{"formula": "(101) face of α-cristobalite (SiO2) bearing 4.9 single silanols (≡Si–OH) per square nanometre", "case": "reaction O-GeCl3* + NH3 → O-GeCl2(NH2)* + HCl (co-reactant's ligand exchange; following O-H* + GeCl4 → O-GeCl3* + HCl; the grafted Ge is bonded to one O of the surface), simulation box cross-sectional area: 1.63 nm2", "xc": "transition-state theory on rev-vdW-DF2//r2SCAN+rVV10", "remark": "r2SCAN+rVV10 missed its lab check on barriers; the products lie above the transition state", "log10 of the barrier-crossing rate in s⁻¹ per vacant site from the gas phase at 100 °C and 1 Torr": 4.1, "log10 of the barrier-crossing rate in s⁻¹ per vacant site from the gas phase at 200 °C and 1 Torr": 3.4, "log10 of the barrier-crossing rate in s⁻¹ per vacant site from the gas phase at 300 °C and 1 Torr": 3.0, "log10 of the barrier-crossing rate in s⁻¹ per vacant site from the gas phase at 400 °C and 1 Torr": 2.7, "log10 of the first-order rate constant in s⁻¹ for barrier crossing from the adsorbed state at 100 °C": 5.8, "log10 of the first-order rate constant in s⁻¹ for barrier crossing from the adsorbed state at 200 °C": 7.2}